First-principles data

formula, space group, functional, result
Mg₂Se₃O₈, "C2/c, no. 15", r2SCAN, αe 8.71; average longitudinal optical (LO) phonon energy 36 meV
MgZnTe2, I-42d, r2SCAN+rVV10 and r2SCAN, αe 0.396; e⁻ polaron binding energy 12 meV; electron effective mass including polaronic renormalisation 0.17 m0; Fröhlich electron-phonon coupling parameter for holes 0.832; h⁺ polaron binding energy 25 meV; average longitudinal optical (LO) phonon energy 30 meV